Simulation summary

| Formula | Space group | System | Theory | Remark | Result |
|---|---|---|---|---|---|
| trigonal Al$_3$InN$_3$As | No. 156 | +3% biaxial strain parallel to (0001) | PBEsol | - | calculated band gap 0.0 eV |
| orthorhombic Ta$_2$S$_5$ | No. 55 | at 3 GPa | LAK | doubtful: it includes the strain energy of another functional's geometry | H − H(Cmmm) -168.9 meV per atom |